ω-titanium, +1% biaxial strain in the (10-10) plane
functional: GFN1-xTB (tight binding)
strain energy Es: 3.025 meV per atom
mean in-plane stress (negative in compression): 2.234 GPa

trigonal Al₃P₂As (P3m1, trigonal), -1.2% biaxial strain in the (0001) plane
functional: PET-OMAD-S (machine-learned potential)
strain energy Es: 3.270 meV per atom
mean in-plane stress (negative in compression): -2.080 GPa